At the r2SCAN+rVV10 level, trigonal hafnium disulfide (0001) on top of cubic silicon (110) shows an interface separation energy of 0.371 J/m^2, a d$_{min}$ (film–substrate) of 2.27 angstrom and a potential step due to the interface dipole of 0.491 eV.
According to r2SCAN+rVV10, titanium disilicide (001) (Cmcm) on top of hexagonal molybdenum disulfide (0001) has a d$_{min}$ (film–substrate) of 2.56 angstrom and a potential step due to the interface dipole of -0.153 eV.
According to r2SCAN+rVV10 with HSE06 band edges, tetragonal Hf$_5$Te$_4$ (100) on an orthorhombic gold(III) oxide (010) substrate (remark: this method failed a lab check: a barrier's change between two metals on one substrate) has a Φ$_{Bn}$ of 0.740 eV and a Φ$_{Bp}$ of 1.76 eV.
According to r2SCAN+rVV10, hexagonal Ta$_2$AlC (0001) on top of hexagonal boron nitride (0001) (remark: this method failed a lab check: work of separation) has an interface separation energy of 0.764 J/m^2.
At the r2SCAN+rVV10 level, Fm-3m Ag(111) on R-3c AlF3(10-11), fit 3 shows a d$_{min}$ (film–substrate) of 2.56 angstrom and a potential step due to the interface dipole of -0.383 eV.
According to r2SCAN+rVV10, Fm-3m LaSb(100) on Pca21 ZrO2(100) (remark: this method failed a lab check: work of separation) has an interface separation energy of 1.03 J/m^2.
At the r2SCAN with HSE06 band edges level, a-Al$_2$O$_3$ with a Sc$_3$Ca overlayer (remark: a learned potential made the glass; doubtful) shows a Φ$_{Bp}$ of 4.96 eV.
According to r2SCAN+rVV10 with HSE06 band edges, the 2D heterostructure indium oxychloride/copper tungsten sulfide (remark: this method failed a lab check: barrier for holes) has a valence-band offset (Cu$_2$WS$_4$ minus InOCl) of 2.35 eV.
According to r2SCAN+rVV10 with HSE06 band edges, a cubic Ca$_3$BiN (100)/rhombohedral alumina (01-12) stack has a valence-band offset (Ca$_3$BiN minus Al$_2$O$_3$) of 4.91 eV and a conduction-band offset (Ca$_3$BiN minus Al$_2$O$_3$) of -2.58 eV.
At the r2SCAN meta-GGA level, Ti6Ga2O [P-3m1] shows a ΔH$_f$ of -0.97 eV atom⁻¹.
According to r2SCAN+rVV10, bilayer CoSb2O3Br2 (remark: this method failed a lab check: normal stiffness) has a normal stiffness K$_n$ of 41.3 GPa/nm.
According to r2SCAN+rVV10 with HSE06 band edges, an orthorhombic Pb$_2$OClF (001)/tetragonal germanium dioxide (110) stack has a valence-band offset (Pb$_2$OClF minus GeO$_2$) of 0.863 eV and a conduction-band offset (Pb$_2$OClF minus GeO$_2$) of 0.450 eV.
At the r2SCAN+rVV10 level, P-3m1 Hf2N2S(01-11) on I-42d CuInSe2(101) shows an interface separation energy of 0.578 J/m^2, a d$_{min}$ (film–substrate) of 1.92 angstrom and a potential step due to the interface dipole of -0.259 eV.
According to HSE06 with r2SCAN's spin-orbit shift, Mo0.5W0.5S2 on MgAl2S4 has a computed band gap E$_g$ of MgAl$_2$S$_4$ of 3.02 eV and a computed band gap E$_g$ of Mo$_{0.5}$W$_{0.5}$S$_2$ of 2.05 eV.
According to r2SCAN+rVV10, hexagonal LaRh$_6$Sb$_4$ [P-6m2] has a computed band gap of 0.00 eV.
At the r2SCAN+rVV10 level, orthorhombic nickel germanide (001) on top of loellingite iron diarsenide (010) shows a d$_{min}$ (film–substrate) of 2.32 angstrom and a potential step due to the interface dipole of -0.530 eV.